Calculated properties

| Compound | Space group | Theory | Result |
|---|---|---|---|
| Ge₃Ir₄Sr₂Ta | P4̄m2 | DFT-r2SCAN | ε2^inter(3 eV) 14; ε2^inter(5 eV) 8.4 |
| Mg6GaAl2 | C2/c | DFT-r2SCAN | ε2^inter(3 eV) 6.0; ε2^inter(5 eV) 1.2 |
| GaNiTa₄ | P4/mcc | DFT-r2SCAN | ε2^inter(3 eV) 17; ε2^inter(5 eV) 11 |
| TiVAl6 | P4/mmm | DFT-r2SCAN | ε2^inter(3 eV) 24; ε2^inter(5 eV) 21 |
| Hf₂ScTi₃ | P6̄2m | DFT-r2SCAN | ε2^inter(0.5 eV) 50; ε2^inter(0.75 eV) 51; ε2^inter(1 eV) 35; ε2^inter(1.25 eV) 28; ε2^inter(1.5 eV) 26; ε2^inter(2 eV) 31 |
| Ca₄Ga₂In | R3̄m | DFT-r2SCAN | ε2^inter(3 eV) 6.5; ε2^inter(5 eV) 4.2 |
| Zn5Ga | Amm2 | DFT-r2SCAN | ε2^inter(3 eV) 12; ε2^inter(5 eV) 1.6 |
| CaYCuGa | F-43m | DFT-r2SCAN | ε2^inter(3 eV) 14; ε2^inter(5 eV) 5.7 |